Simulation summary

## tetragonal LaRh2PdB [P4/mmm]
MACE-MPA-0 (machine-learned potential) results
maximum phonon frequency at Γ (simulation cell): 488.9 1/cm

## monoclinic Sb4O2S2TeSe [Cm]
r2SCAN+D3(BJ) results
maximum phonon frequency at Γ (simulation cell): 593.4 1/cm
formation energy referenced to the C2/m phases of Sb2OSSe and Sb2OSTe: 2.728 meV atom⁻¹